{"formula": "Hf₀.₅Zr₀.₅O₂:(Sc,H) in the polar Pca2₁ phase, 6.25% cation-site Sc and 3.12% anion-site H", "case": "0 GPa, one Hf₁₅Zr₁₅Sc₂O₆₂H₂ quasirandom supercell, spatially uniform +P to −P switching, cross-plane oxygen motion through Pbcm", "xc": "r2SCAN+rVV10", "anion switching displacement relative to the cations (mean) [Å]": 0.703, "Z* of an anion averaged over its travel [e]": -1.96}
{"formula": "polar orthorhombic (Pca21) ZrO2 with Se on 1.56% of the anion sites", "case": "stress-free, Zr32O63Se cell, uniform polarization reversal with the polar and spacer layers swapping roles", "xc": "r2SCAN+rVV10", "anion switching displacement relative to the cations (mean) [Å]": 0.565, "Z* of an anion averaged over its travel [e]": -1.96}
{"formula": "polar orthorhombic (Pca21) ZrO₂ with Sc on 12.5% of the cation sites and Mo on 6.25% of the cation sites", "case": "fully relaxed, one Zr₂₆Sc₄Mo₂O₆₄ SQS, uniform switching through the tetragonal P4_2/nmc structure", "xc": "r2SCAN+rVV10", "anion switching displacement relative to the cations (mean) [Å]": 0.528, "Z* of an anion averaged over its travel [e]": -1.95}
{"formula": "wurtzite AlN co-doped with Zn (8.33% of cation sites) and Ti (8.33% of cation sites)", "case": "Al₄₀Zn₄Ti₄N₄₈ SQS (one configuration), (0001) film strained biaxially by +1%, homogeneous +P to -P or reverse switching through the layered hexagonal structure", "xc": "r2SCAN+rVV10", "anion switching displacement relative to the cations (mean) [Å]": 1.117, "Z* of an anion averaged over its travel [e]": -3.02}
{"formula": "polar orthorhombic (Pca21) HfO2 with Sn on 6.25% of the cation sites", "case": "(001) film at +2% biaxial strain, one quasi-random Hf30Sn2O64 cell, uniform polarization reversal with the polar and spacer layers swapping roles", "xc": "r2SCAN+rVV10", "anion switching displacement relative to the cations (mean) [Å]": 0.496, "Z* of an anion averaged over its travel [e]": -1.85}
{"formula": "vacancy-compensated Eu-doped Pca2₁ HfO₂, Eu on 12.5% of cation sites and vacancies on 3.12% of O sites", "case": "at zero stress, one Hf₂₈Eu₄O₆₂ SQS realization, spatially uniform switching, roles of polar and spacer layers exchanged", "xc": "r2SCAN+rVV10", "anion switching displacement relative to the cations (mean) [Å]": 0.478, "Z* of an anion averaged over its travel [e]": -1.96}